crystal & system & theory & remark & log10 of the lowest-barrier hop's rate per second (charge 0, O2 moves to another place, at 100 °C) & log10 of the lowest-barrier hop's rate per second (charge 0, O2 moves to another place, at 250 °C) & log10 of the lowest-barrier hop's rate per second (charge 0, O2 moves to another place, at 400 °C) \\
\hline
interstitial molecular O2 in amorphous gallium zinc oxide (Ga:Zn = 1:2) & mean over sites beside voids & r2SCAN + transition-state theory & a learned potential made the glass; not checked against measurements; it may sooner change its charge at most sites; a lower hop is often missed; one hop doesn't show how mobile it is & -6.4 & -1.2 & 1.7 \\